{"formula": "La4S2TeSeH4", "sg": "C2/m", "case": "-1.5% biaxial strain in the (010) plane", "xc": "DFT-r2SCAN", "remark": "without LO-TO splitting", "highest optical phonon frequency at Γ [cm^-1]": 1096}
{"formula": "In6Cd2Sr2O12Te", "sg": "Fmm2", "xc": "DFT-r2SCAN", "crystal density [g/cm³]": 4.709, "mean nearest-neighbour distance [Å]": 2.118, "unit-cell edge length a [Å]": 13.85, "unit cell dimension b [Å]": 14.06, "cell parameter along the c axis [Å]": 10.20, "average distance between Sr and its 3 nearest neighbours [Å]": 2.366}
{"formula": "Zn2Mg2S3Se", "sg": "Pm", "xc": "r²SCAN0", "calculated Eg [eV]": 4.41}
{"formula": "barium magnesium cadmium germanide (Ba2MgCd3Ge4)", "sg": "C222", "xc": "PET-MAD-S 1.6 (machine-learned potential)", "average volume per atom [Å³ per atom]": 24.9}